DFT results

interstitial oxygen near the interface between amorphous La₂O₃ and the underlying amorphous SiO₂ (1.8 Å into the amorphous La2O3 from interface 1, bonded to 4 La at charge +2, bonded to 4 La at charge -2) was studied in DFT-r2SCAN (remark: one site in one model; the defect moves or rebonds away from this site; not converged with the cell's size; its depth differs with its charge; the same calculation in HSE06 missed its lab check), where its +2/0 CTL referenced to the VBM of amorphous La₂O₃ equals 0.60 eV.